Computed values

r²SCAN+rVV10 run on substrate-free 1L 1T-SnS2 containing an intralayer B interstitial (remark: a further charge may be stable) finished: most stable charge with Fermi level in mid gap = 1 e
rev-vdW-DF2 run on reaction Co(iPr-dad)* → Co(CH3CH(CH3)NCHCNCH(CH3)CH3)* + H* on Co/Si-terminated CoSi2(110), iPr-dad: 1,4-diisopropyl-1,4-diazabutadiene (remark: this method missed its lab check; the barrier may be too low, as DFT didn't follow the whole path; the barrier may be far too high, as the path may not begin at the reactant's lowest pose) finished: activation barrier from the adsorbed reactant = 0.81 eV